Calculated properties

crystal & space group & method & result \\
\hline
Sc5PdGa4 & P4/mmm & GGA-PBEsol & elastic constant C33 112.4 GPa; elastic constant C44 67.56 GPa; Poisson's ratio (Hill average) 0.310; longitudinal speed of sound in a polycrystal 5.054 km/s; transverse speed of sound in a polycrystal 2.651 km/s; elastic Debye temperature 336.7 K \\
C4Cl3CoO4Pb & R3, No. 146 & r2SCAN+D3(BJ) & elastic constant C33 21.64 GPa; elastic constant C44 3.97 GPa; Poisson's ratio (Hill average) 0.294 \\
NiIr2Mo3Si3 & P3m1, No. 156 & GGA-PBEsol & elastic constant C33 311.3 GPa; elastic constant C44 46.59 GPa; Poisson's ratio (Hill average) 0.427; longitudinal speed of sound in a polycrystal 5.065 km/s; transverse speed of sound in a polycrystal 1.809 km/s; elastic Debye temperature 244.3 K \\
ZnCu2Rh2 & R-3m, No. 166 & GGA-PBEsol & elastic constant C33 327.1 GPa; elastic constant C44 64.70 GPa; Poisson's ratio (Hill average) 0.312; longitudinal speed of sound in a polycrystal 5.419 km/s; transverse speed of sound in a polycrystal 2.831 km/s; elastic Debye temperature 403.9 K \\